With r2SCAN, we obtain for the (100) surface of NaBiS2 (space group I41/amd) an IP of 4.87 eV.
With r2SCAN, we obtain for the (001) surface of Hg3BeS4 (space group I-42m) an IP of 5.78 eV.
Calculations on the (100) tetragonal SrAg$_{2}$GeS$_{4}$ surface (space group I$\bar{4}$2m) with r2SCAN+rVV10 yield an IP of 5.37 eV.
With r2SCAN, we obtain for the (110) tetragonal SrGeN$_{2}$ surface (space group I$\bar{4}$2d) an IP of 4.16 eV.
Calculations on the (100) monoclinic Ni$_{3}$Al$_{4}$O$_{9}$ surface (space group C2/m) with r2SCAN yield an IP of 5.12 eV.
Calculations on the (010) monoclinic Zn$_{3}$Ti$_{2}$GeN$_{6}$ surface (space group Cm) with r2SCAN yield an IP of 4.36 eV.
With r2SCAN+rVV10, we obtain for the (100) tetragonal CaSnSe$_{2}$ surface (space group I4$_{1}$/amd) an IP of 4.26 eV.
With r2SCAN, we obtain for the (100) surface of AuHf2(PO4)3 (space group C2) an IP of 7.48 eV.
With r2SCAN, we obtain for the (001) orthorhombic Ba$_{12}$H$_{5}$I$_{12}$F$_{7}$ surface (space group P222) an IP of 6.44 eV.
Calculations on the (0001) surface of Na2Sn(PO4)2 (space group P-3) with r2SCAN yield an IP of 6.86 eV.
Calculations on the (110) surface of Pb3O4 (space group Pbam) with r2SCAN yield an IP of 5.51 eV.
Calculations on the (010) orthorhombic Ca$_{2}$TiO$_{4}$ surface (space group Pbca) with r2SCAN yield an IP of 6.28 eV.
With r2SCAN, we obtain for the (0001) surface of Mn2GeO6 (space group P-31m) an IP of 8.25 eV.
Calculations on the (001) surface of RbMgBi (space group P4/nmm) with r2SCAN+rVV10 yield an IP of 2.03 eV.
Calculations on the (010) monoclinic LiZn$_{2}$AlS$_{4}$ surface (space group Pc) with r2SCAN yield an IP of 6.33 eV.
Calculations on the (100) facet of monoclinic copper zirconate (CuZrO$_{3}$) (space group P2$_{1}$/c) with r2SCAN+U+rVV10 yield an IP of 5.66 eV.
Calculations on the (001) CuAu-ordered copper gallium sulfide surface with r2SCAN+rVV10 yield an IP of 4.86 eV.
Calculations on the (131) monoclinic Li$_{3}$BiMg$_{2}$O$_{6}$ surface (space group C2/m) with r2SCAN+rVV10 yield an IP of 5.62 eV.
Calculations on the (0001) rocksaline MgWN$_{2}$ surface with r2SCAN+rVV10 yield an IP of 3.77 eV.
With r2SCAN+rVV10, we obtain for the (001) monoclinic Cs$_{2}$Hf$_{2}$O$_{5}$ surface (space group C2/m) an IP of 4.72 eV.
With r2SCAN, we obtain for the (01$\bar{1}$1) trigonal SrMg$_{2}$N$_{2}$ surface (space group P$\bar{3}$m1) an IP of 3.00 eV.
With r2SCAN+rVV10, we obtain for the (102) tetragonal CdIn$_{2}$SiP$_{4}$ surface (space group I$\bar{4}$2m) an IP of 5.58 eV.
Calculations on the (110) monoclinic AgMg$_{3}$Pd(PO$_{4}$)$_{3}$ surface (space group C2/c) with r2SCAN+rVV10 yield an IP of 5.09 eV.
Calculations on the (101) monoclinic Ga(OH)$_{2}$F surface (space group P2$_{1}$/c) with r2SCAN yield an IP of 8.52 eV.